Computed values

- Ga_Al centre near the interface of Al2O3-capped Al0.25Ga0.75N(0001), 4.8 Å into the amorphous Al2O3 from interface 1, the Ga face, (0001), of Al0.25Ga0.75N against Al2O3, at a site bonded to 4 O: HSE (remark: one site in one model; one charge is only metastable; the glass itself may hold the carrier; this method missed its lab check; includes rebonding) position of the vertical -1 → 0 level above the top of the valence band of Al0.25Ga0.75N 1.85 eV, E_rel (q: -1 → 0, after the vertical transition) 2.34 eV, ΔQ (0/-1) 5.1 amu^½ Å